First-principles data

DFT (r2SCAN) gives wurtzite zinc(II) sulfide an electronic part of the relative permittivity (εel) of 5.38, a min ω_opt(Γ) of 72 cm-1, a frequency of the highest optical mode at the Γ point (LO–TO splitting included) of 343 cm-1 and a reciprocal effective permittivity for polarons (1/ε∞ − 1/ε0) of 0.0668. As measured, ZnS (phase not stated) has an electronic permittivity of 5.13.